GaSrLi3Te4 in P-43m, neutral Ga-on-Te antisite (Ga_Te), 36 atoms per supercell by DFT (PBE) (remark: doubtful) -> total spin moment m_s of the cell 0.488 μ_B, largest atomic spin magnetic moment 0.024 μ_B
zinc-blende SiGe(110) surface, slab thickness 4.0 Å, H-passivated by DFT (r2SCAN) -> EA 2.79 eV